Computed values

When LiHg2GaS4 (I-42m) is calculated with r²SCAN+rVV10, the crystallographic density Dx is 5.58 g/cm^3, the energy relative to competing phases is 26 meV per atom and the atomization energy per atom is 3.00 eV per atom.
We ran r²SCAN on hafnium phosphide (HfP2) (#62) and found that its crystallographic density Dx is 8.11 g/cm^3, its energy relative to competing phases is 6 meV per atom, its atomization energy per atom is 5.39 eV per atom and its density of states at the Fermi energy is 0.11 per eV per atom. Measurements on it find a density of 8.165 g/cm³ (X-ray).
When ordered HgTe0.8Se0.2 (#82) is calculated with r²SCAN+rVV10, the crystallographic density Dx is 7.89 g/cm^3, the energy relative to competing phases is 8 meV per atom, the atomization energy per atom is 1.81 eV per atom and the density of states at the Fermi energy is 0.01 per eV per atom.
When scandium indium zirconium telluride (ScIn2Zr2Te6) (#8) (no spin) is calculated with r²SCAN+rVV10, the crystallographic density Dx is 5.93 g/cm^3, the atomization energy per atom is 4.22 eV per atom and the density of states at the Fermi energy is 0.301 per eV per atom.
When Sc2SeS2 (#71) is calculated with r²SCAN, the crystallographic density Dx is 3.39 g/cm^3, the energy relative to competing phases is 13 meV per atom and the atomization energy per atom is 5.41 eV per atom.
When lead titanium oxide (Pb2Ti3O8) (#12) is calculated with r²SCAN, the crystallographic density Dx is 6.31 g/cm^3, the energy relative to competing phases is 26 meV per atom and the atomization energy per atom is 5.96 eV per atom.
When In26SbN27 (#216) is calculated with r²SCANh, the crystallographic density Dx is 6.90 g/cm^3 and the energy relative to competing phases is 53 meV per atom.
When manganese iron arsenide (MnFeAs) (#189) is calculated with r²SCAN, the crystallographic density Dx is 7.26 g/cm^3, the energy relative to competing phases is 91 meV per atom, the atomization energy per atom is 3.79 eV per atom and the density of states at the Fermi energy is 0.40 per eV per atom.
We ran HSE on Ag16Ge7O24P (#1) and found that its crystallographic density Dx is 6.22 g/cm^3 and its energy relative to competing phases is 40 meV per atom.
When zirconium beryllium oxide (Zr3BeO) (#63) is calculated with r²SCAN, the crystallographic density Dx is 6.24 g/cm^3, the energy relative to competing phases is 8 meV per atom, the atomization energy per atom is 6.00 eV per atom and the density of states at the Fermi energy is 0.76 per eV per atom.
When HfTaSi (I4/mmm) is calculated with r²SCAN, the crystallographic density Dx is 12.14 g/cm^3, the energy relative to competing phases is 41 meV per atom, the atomization energy per atom is 7.04 eV per atom and the density of states at the Fermi energy is 0.38 per eV per atom.
We ran r²SCAN on thulium cobalt silicide (Tm3Co2Si7) (#65) and found that its crystallographic density Dx is 7.15 g/cm^3, its energy relative to competing phases is 40 meV per atom and its density of states at the Fermi energy is 0.46 per eV per atom.
We ran r²SCAN+rVV10 on cadmium hafnium chloride (CdHfCl6) (#163) and found that its crystallographic density Dx is 3.95 g/cm^3, its energy relative to competing phases is -3 meV per atom and its atomization energy per atom is 3.88 eV per atom.
When W5La36TeO72 (#2) is calculated with r²SCAN, the crystallographic density Dx is 6.53 g/cm^3, the energy relative to competing phases is 0 meV per atom and the atomization energy per atom is 6.87 eV per atom.
We ran r²SCAN+rVV10 on La6Ge2AsTe3 (#12) and found that its crystallographic density Dx is 6.18 g/cm^3, its energy relative to competing phases is 0 meV per atom, its atomization energy per atom is 5.32 eV per atom and its density of states at the Fermi energy is 0.23 per eV per atom.
We ran r²SCAN+rVV10 on Bi4Sb3S (#6) and found that its crystallographic density Dx is 8.17 g/cm^3, its energy relative to competing phases is 94 meV per atom, its atomization energy per atom is 2.69 eV per atom and its density of states at the Fermi energy is 0.37 per eV per atom.